- ordered Al0.5In0.5OCl (Pmm2): SevenNet-0+D3(BJ) (machine-learned potential) (remark: doubtful: the cell and its end members may not have kept one structure) enthalpy of mixing ΔH$_{mix}$ from the Pmmn end members InOCl and AlOCl 85.48 meV/atom